We ran r²SCAN on silicon at the Σ7 (21-30)[0001] symmetric tilt grain boundary in hcp ruthenium (solute coverage of one atom per 0.61 nm²) (remark: this method missed its lab check) and found that its lowest segregation energy, referenced to a substitutional site in bulk Ru (negative values favour segregation) is -1.37 eV.